First-principles data

According to r2SCAN, UPd2Ga (Pnma) has an energy of formation of -0.62 eV per atom.
At the r2SCAN level, FeNiRh$_{3}$Sn (I4/mmm) shows a net moment of 0.96 μB per atom.
At the r2SCAN+U level, ScCr$_{2}$ZrF$_{12}$ (P1) shows a volume of 14.4 Å³ per atom.
According to RPBE, CuNiO$_{2}$ (P3$_{1}$21) (compare: mixture) has a volume in RPBE of 9.98 Å³ per atom, a formation energy in RPBE of -0.439 eV per atom and a largest moment on an atom in RPBE of 1.21 μB.
According to HSE06, LiSr$_{2}$AlSi$_{2}$ (Pnma) has a theoretical band gap of 0.00 eV.
At the PBE level, MnNiRhSn (F-43m) shows a volume of 14.9 Å³ per atom.
At the r2SCAN level, Dy2RhAg (Fm-3m) shows a volume of 21.4 Å³ per atom.
At the r2SCAN level, Li4Mn2As3 (Imm2) shows an energy of formation of -0.68 eV per atom.